First-principles data

Compound, Symmetry, Case, Functional, Calculated Eg [eV]
BaCuPS4, I-4, +3% equibiaxial strain in (001), HSE, 3.41